When Pt2NiAl3 (R3m) is calculated with r2SCAN+rVV10, the volume is 16.3 Å³/atom. We ran vdW-DF-C09 on tetragonal Mg4LaAl3 (P4/mmm) (lattice fixed to that of Mg4LaGa3) and found that its density of states within about 0.2 eV of the Fermi level is 0.375 states/eV per atom. We ran SevenNet-0 (machine-learned potential) on orthorhombic TaRhCoPt (Pmmm) (under uniaxial strain of +1% in the [001] direction, other dimensions fixed) and found that its energy relative to the unstrained cell is 1.524 meV/atom and its uniaxial stress, positive in tension is 3.360 GPa. When tetragonal AgCu4 (P42/m) is calculated with EAM (force field), the volume is 13.2 Å³/atom. We ran DFT (r2SCAN) on orthorhombic Ta2Mn3Al (Cmmm) and found that its density of states within about 0.2 eV of the Fermi level is 0.462 states/eV per atom, its spin polarisation near the Fermi level is -83.45 % and its largest spin moment on one atom is 1.074 μB. We ran r2SCANh on Hg2ZnSeTe2 (P3m1) (at 6 GPa) and found that its calculated band gap is 0.31 eV. We ran vdW-DF-cx on orthorhombic YCu2BiO2Se2 (Cmm2) (at 15 GPa) and found that its calculated smallest direct gap is 1.604 eV. When monoclinic C3H3BrN2S3 (P21/m) (-1.5% equibiaxial strain in (001), other strain components zero) is calculated with r2SCAN+D3(BJ), the hole mass (harmonic mean over directions) is 2.348 m_e. We ran vdW-DF-C09 on trigonal IrCu2Al3 (P-3m1) (remark: doubtful: it includes the strain energy of another functional's geometry) and found that its formation energy is -0.47 eV/atom. We ran DFT (PBEsol) on cubic CrPt7 (Fm-3m) and found that its magnetic moment is 0.44 μB/atom. When cubic FeTi2S4 (F-43m) is calculated with DFT (LDA), the density of states within about 0.4 eV of the Fermi level is 0.924 states/eV per atom and the largest spin moment on one atom is 2.353 μB. When hexagonal Ca3Ta2O3Se4 (P63) (lattice fixed to that of Ca3Ta2O3S4) is calculated with hybrid DFT (HSE06) (remark: doubtful: the average over energy may be far from the value at the Fermi level itself, and can even change the other way), the density of states within about 0.4 eV of the Fermi level is 0.209 states/eV per atom.